Calculated properties

| compound | case | method | remark | C_Q(¹⁷O) [MHz] |
|---|---|---|---|---|
| a-InGaZnO4 obtained at a quenching rate of 270 K ps⁻¹ | O atom (bonded to 2 In and 1 Zn at 1.92 to 2.09 Å), undefected host, quenched structure no. 5 | HSE06 on r²SCAN geometries | such values missed their lab check; a learned potential made the glass | 5.54 |
| amorphous In-Zn oxide (In:Zn = 1:3) | O atom (bonded to 2 In and 2 Zn; 3.41 Å from the defect) at an O vacancy (charge +2; the missing O was bonded to 4 In; nearest metals In at 2.2 Å, In at 2.5 Å, In at 2.6 Å, In at 2.6 Å and Zn at 2.9 Å) | LAK on r²SCAN geometries | such values missed their lab check; a learned potential made the glass | -2.82 |